WC run on gray tin (elemental tin), +2.25% shear strain between [110] and [001] finished: density of states within about 0.2 eV of the Fermi energy = 0.083 states/eV per atom
r2SCAN run on LaMnFeSi2 (space group I-4m2) finished: density of states within about 0.2 eV of the Fermi energy = 0.592 states/eV per atom, spin polarization near the Fermi level = -39.25 %, maximum local spin moment = 3.597 Bohr magnetons